DFT results

ordered W0.5Mo0.5O3, two-dimensional structure | LDA (remark: doubtful) | electron affinity 8.9 eV